DFT results

PBEsol ΔSCF on r²SCAN geometries predicts that a complex of a nitrogen-for-phosphorus substitution and an oxygen-for-phosphorus substitution in zinc-blende indium monophosphide (charge -1, atom: N with 4 In at 2.20 to 2.34 Å, part of the defect) (remark: such values missed their lab check; one k-point can split like atoms by about 0.3 eV) has a ΔE_B(N 1s) relative to N_P (q = 0) of -0.64 eV. PBEsol ΔSCF on r²SCAN+rVV10 geometries gives an N atom (bonded to 2 C and Zr, and to Hf of the surface) of intact adsorbed ZrCp(NMe2)3 on fluorinated m-HfO2(-111) at a coverage of 18.3 F atoms nm⁻² (coverage 0.76 per nm²) (remark: not checked against measurements; the surface is metastable, as it has a lower form; partly dissociated, with a bond stretched by over 18%; a bond of the surface opens) a N 1s core-level shift (CLS) vs. gas-phase CpZr(NMe2)3 N bonded to 2 C and Zr, mean of 3 alike atoms of 2.46 eV. HSE06 ΔSCF on r²SCAN+rVV10 geometries predicts that an N atom (in C2H8N, which has no bond to the surface; bonded to 2 H and 2 C; donating 2 H bonds to O) of reacted HNMe2 (turned into C2H8N (with H from the slab, with no bond to the surface)) on α-quartz SiO2(10-10) bearing 7.6 vicinal Si-OH per nm² (coverage 0.76 per nm²) (remark: not checked against measurements; other products may be lower) has a core-level N 1s binding-energy shift relative to N bonded to H and 2 C in gaseous HNMe2 of 2.29 eV. RPBE ΔSCF on r²SCAN+rVV10 geometries gives an N atom (bonded to 2 C and Zr, and to Ta of the surface; N-C 1.47 to 1.48 Å, N-Zr 2.33 Å, N-surface Ta 2.33 Å; one of 2 alike) of intact adsorbed Zr(NEtMe)4 on uncovered, distorted (100) face of TaN in its cubic phase (coverage 0.65 per nm²) (remark: not checked against measurements; the thin slab distorts; the surface is metastable, as it has a lower form; the slab is probably too thin, so it may be 0.4 eV off; the hole is probably overscreened in this small cell) a core-level N 1s binding-energy shift (relative to N bonded to 2 C and Zr in gaseous Zr(NEtMe)4, after adding the adsorbate-free surface's work function) of -0.38 eV. r²SCAN ΔSCF on HSE06 geometries gives an N atom (bonded to 1 Al at 1.82 Å and 2 Ga at 1.85 to 1.87 Å; 3.6 Å from the defect's centre; 0.9 Å into the Al0.25Ga0.75N from the interface at the N face (000-1) of Al0.25Ga0.75N) at an N vacancy (charge +1; 2.3 Å into the amorphous Si3N4 from the interface at the N face (000-1) of Al0.25Ga0.75N) in a stack of Si3N4 on polar-face Al0.25Ga0.75N (remark: atoms' shifts narrowly missed their lab check; one small model of the interface; includes a wider rearrangement of the stack; a bond of the stack has broken; a lower structure may be missing) a N 1s CLS vs. the same atom with the defect absent of -2.26 eV. HSE06 ΔSCF on r²SCAN geometries predicts that a nitrogen-vacancy complex in diamond-cubic germanium (at the measured lattice, charge -1, atom: N with 3 Ge at 1.95 to 1.96 Å, part of the defect) (remark: such values missed their lab check; the ground state's spin is unsure; one k-point can split like atoms by about 0.3 eV) has a ΔE_B(N 1s) relative to N_Ge (q = -1) of 0.31 eV. PBEsol ΔSCF on HSE06 geometries predicts that an N atom (bonded to 4 Si at 1.75 to 1.93 Å; 2.1 Å from the defect's centre; 4.2 Å into the amorphous Si3N4 from the interface at the N face (000-1) of GaN) at an N vacancy (charge +1; 4.0 Å into the amorphous Si3N4 from the interface at the N face (000-1) of GaN) in a stack of Si3N4 on polar-face GaN (remark: atoms' shifts narrowly missed their lab check; one small model of the interface; includes this model's interface dipole) has a N 1s XPS peak shift towards higher binding energy from the mean peak position inside defect-free GaN of 1.54 eV, an initial-state contribution to the N 1s core-level shift relative to the mean line position inside defect-free GaN of 0.88 eV and a screening contribution to the N 1s core-level shift, referenced to the average inside the GaN without the defect of 0.66 eV. HSE06 ΔSCF on r²SCAN+rVV10 geometries gives an N atom (in C16H40N4Ta, which has no bond to the surface; bonded to H, 2 C and Ta; donating an H bond to O) of reacted Ta(NtBu)(NEt2)3 (turned into C16H40N4Ta (with H from the slab, with no bond to the surface)) on (0001) surface of β-Si3N4 with OH and NH coverages of 6.0 and 6.0 nm⁻² (coverage 0.67 per nm²) (remark: not checked against measurements; the surface is metastable, as it has a lower form; other products may be lower) a core-level nitrogen 1s binding-energy shift relative to N bonded to 2 C and Ta in gaseous Ta(NtBu)(NEt2)3 of 2.53 eV. HSE06 ΔSCF on r²SCAN+rVV10 geometries gives an N atom (bonded to 2 C and In; accepting an H bond from O; one of 3 alike) of intact adsorbed In(NMe2)3 on surface-hydroxylated (0001) α-Al2O3 (areal density of bridging OH = 15.3 nm⁻²) (coverage 0.73 per nm²) (remark: not checked against measurements) a core-level N 1s binding-energy shift (relative to N bonded to 2 C and In in gaseous In(NMe2)3) of -0.93 eV. HSE06 ΔSCF on r²SCAN+rVV10 geometries predicts that an N atom (in C2H8NSi; bonded to 2 C and Si, and to Al of the surface) of reacted SiH3(NMe2) (split into C2H8NSi (on Al and N) and H (on Al)) on clean AlN(10-10) (coverage 1.08 per nm²) (remark: not checked against measurements; other products may be lower) has a core-level N 1s binding-energy shift (relative to N bonded to 2 C and Si in gaseous SiH3(NMe2)) of 0.51 eV. RPBE ΔSCF on r²SCAN+rVV10 geometries gives an N atom (bonded to 2 C and Si, and to Mo of the surface) of intact adsorbed SiH3(NMe2) on clean Mo(110) (coverage 0.89 per nm²) (remark: not checked against measurements; at best metastable, as a reacted form is lower) a core-level N 1s binding-energy shift (relative to N bonded to 2 C and Si in gaseous SiH3(NMe2), after adding the adsorbate-free surface's work function) of -0.98 eV. HSE06 ΔSCF on r²SCAN+rVV10 geometries gives an N atom (bonded to H, C and Si, and to Mg of the surface; one of 2 alike) of intact adsorbed SiH2(NHtBu)2 on bare MgO(100) (coverage 0.71 per nm²) (remark: not checked against measurements) a core-level N 1s binding-energy shift (relative to N bonded to H, C and Si in gaseous SiH2(NHtBu)2) of -0.92 eV. PBEsol ΔSCF on r²SCAN+rVV10 geometries predicts that an N atom (in C8H24N4Ta; bonded to 2 C and Ta, and to Ru of the surface; N-C 1.46 Å, N-Ta 2.32 Å, N-surface Ru 2.15 Å) of reacted Ta(NMe2)5 (split into C8H24N4Ta (on Ru) and C2H6N (on Ru)) on clean Ru(0001) (coverage 0.99 per nm²) (remark: not checked against measurements; other products may be lower) has a core-level N 1s binding-energy shift (relative to N bonded to 2 C and Ta in gaseous Ta(NMe2)5, a mean over 5 such atoms, after adding the adsorbate-free surface's work function) of 0.80 eV. r²SCAN ΔSCF on r²SCAN+rVV10 geometries predicts that an N atom (in C8H20N2Si; bonded to H, C and Si) of reacted SiH2(NHtBu)2 (split into C8H20N2Si (on Ir) and 2 × H (on Ir)) on clean Ir(111) (coverage 0.63 per nm²) (remark: not checked against measurements; other products may be lower) has a core-level N 1s binding-energy shift (relative to N bonded to H, C and Si in gaseous SiH2(NHtBu)2, after adding the adsorbate-free surface's work function) of -0.31 eV, an initial-state part of the N 1s shift (relative to N bonded to H, C and Si in gaseous SiH2(NHtBu)2, after adding the adsorbate-free surface's work function) of 1.81 eV and a final-state (screening) part of the N 1s shift (relative to N bonded to H, C and Si in gaseous SiH2(NHtBu)2, after adding the adsorbate-free surface's work function) of -2.12 eV. PBEsol ΔSCF on HSE06 geometries gives an N atom (bonded to 1 Si at 1.88 Å and 3 Ga at 1.89 to 1.97 Å; bonded to the added Si; 1.6 Å into the GaN from the interface at the Ga face (0001) of GaN) at a Ga dangling bond (backed by three N) with Si in place of the Ga (charge 0; 0.6 Å into the GaN from the interface at the Ga face (0001) of GaN) in a stack of SiO2 on polar-face GaN (remark: atoms' shifts narrowly missed their lab check; one small model of the interface) a N 1s XPS peak shift towards higher binding energy from the mean peak position inside defect-free GaN of -0.35 eV, an initial-state contribution to the N 1s core-level shift relative to the mean line position inside defect-free GaN of -0.42 eV and a screening contribution to the N 1s core-level shift, referenced to the average inside the GaN without the defect of 0.07 eV. PBEsol ΔSCF on r²SCAN+rVV10 geometries gives an N atom (in C6H18N3Zr; bonded to 2 C and Zr, and to Ti of the surface; one of 2 alike) of the adsorbed product of the step Zr(NMe2)4 → Zr(NMe2)3* + NMe2* on bare TiN(100) (coverage 0.86 per nm²) (remark: not checked against measurements; the program warned about the relaxation's electronic state; the product may have lower forms; the hole is probably overscreened in this small cell) a N 1s binding energy plus the adsorbate-free surface's work function, minus the 1s binding energy of N bonded to 2 C and Zr in gas-phase Zr(NMe2)4 of -0.94 eV. HSE06 ΔSCF on r²SCAN+rVV10 geometries predicts that an N atom (in C9H17N2Zr; bonded to 2 C and Zr; one of 2 alike) of reacted ZrCp(NMe2)3 (split into C9H17FN2Zr (with F from the slab, on F) and C2H6N (on Si)) on Si(100)-(2×1), with one F on each dimer atom (coverage 0.85 per nm²) (remark: not checked against measurements; other products may be lower) has a N 1s core-level shift (CLS) vs. gas-phase CpZr(NMe2)3 N bonded to 2 C and Zr, mean of 3 alike atoms of 0.39 eV. LAK ΔSCF on r²SCAN geometries predicts that an N atom (bonded to 5 Ti at 1.98 to 2.12 Å; 2.2 Å from the defect's centre; 1.0 Å into the electrode from the electrode's outer plane that the polarization points towards) at a Ti vacancy (2.3 Å into the electrode from the electrode's outer plane that the polarization points towards) in a stack of orthorhombic Hf0.5Zr0.5O2 sandwiched between two TiN(111) electrodes with 5.6 extra O/nm² (remark: atoms' shifts narrowly missed their lab check; one small model of the interface; the oxide has a head-to-head domain wall) has a N 1s CLS vs. the same atom with the defect absent of -0.64 eV. HSE06 ΔSCF on r²SCAN+rVV10 geometries predicts that an N atom (in C6H18N3O3Ti; bonded to 2 C and Ti; one of 3 alike) of the adsorbed product of the step O-Ti(NMe2)3* + O3 → O-Ti(NMe2)2(NMeCH2-OOOH)* (earlier: Ti(NMe2)4 binds at O-H and loses NMe2 as HNMe2) on hydroxylated anatase TiO2(001), with 4.7 terminal OH per nm² (coverage 0.78 per nm²) (remark: not checked against measurements; the real surface's full reconstruction is left out; the product may have lower forms) has a N 1s CLS vs. N bonded to 2 C and Ti in gaseous tetrakis(dimethylamido)titanium(IV) of 0.46 eV. r²SCAN ΔSCF on r²SCAN+rVV10 geometries predicts that an N atom (bonded to H, N and C, and to Cu of the surface) of intact adsorbed tBuNHNH2 on clean Cu(111) (coverage 1.14 per nm²) (remark: not checked against measurements) has a core-level N 1s binding-energy shift (relative to N bonded to H, N and C in gaseous tBuNHNH2, after adding the adsorbate-free surface's work function) of 0.28 eV, an initial-state part of the N 1s shift (relative to N bonded to H, N and C in gaseous tBuNHNH2, after adding the adsorbate-free surface's work function) of 3.10 eV and a final-state (screening) part of the N 1s shift (relative to N bonded to H, N and C in gaseous tBuNHNH2, after adding the adsorbate-free surface's work function) of -2.82 eV. r²SCAN ΔSCF on HSE06 geometries gives an N atom (bonded to 4 Ga at 1.86 to 2.01 Å; 3.2 Å from the defect's centre; 4.2 Å into the GaN from the interface at the Ga face (0001) of GaN) at an N vacancy (charge +3; 4.2 Å into the GaN from the interface at the Ga face (0001) of GaN) in a stack of coherent epitaxial film of Al0.25Ga0.75N on the (0001) surface of GaN (remark: atoms' shifts narrowly missed their lab check; one small model of the interface; the alloy is an ordered stand-in) a N 1s XPS peak shift towards higher binding energy from the mean peak position inside defect-free GaN of 1.24 eV. PBEsol ΔSCF on r²SCAN geometries predicts that a complex of an indium-for-gallium substitution and a tin-for-gallium substitution in wurtzite gallium mononitride (charge +1, atom: N with 2 Ga at 1.94 to 1.95 Å, 1 Sn at 2.04 Å and 1 In at 2.13 Å, 2.0 Å from the defect) (remark: such values missed their lab check) has an E_B(N 1s) − E_B(N 1s, perfect crystal) of 0.55 eV. r²SCAN ΔSCF on r²SCAN+rVV10 geometries predicts that an N atom (in C8H19N2OW; bonded to C and W, and to Ga of the surface) of the adsorbed product of the step O-W(NtBu)2(NMe2)* + H2O → O-W(NtBu)2(OH)* + HNMe2 (earlier: W(NtBu)2(NMe2)2 binds at O-H and loses NMe2 as HNMe2) on a-InGaZnO4 functionalized with OH at 6.9 groups/nm² (coverage 0.86 per nm²) (remark: not checked against measurements; one small patch, and a learned potential made the glass; the surface is metastable, as it has a lower form; the product may have lower forms) has a core-level N 1s binding-energy shift (relative to N bonded to C and W in gaseous W(NtBu)2(NMe2)2) of 0.04 eV, an initial-state part of the N 1s shift (relative to N bonded to C and W in gaseous W(NtBu)2(NMe2)2) of 0.84 eV and a final-state (screening) part of the N 1s shift (relative to N bonded to C and W in gaseous W(NtBu)2(NMe2)2) of -0.80 eV. HSE06 ΔSCF on r²SCAN+rVV10 geometries gives an N atom (bonded to 3 H, and to Ga of the surface) of intact adsorbed NH3 on clean GaAs(110) (coverage 0.74 per nm²) (remark: not checked against measurements) a N 1s BE shift from N with 3 bonded H neighbors in NH3 vapor of -0.12 eV.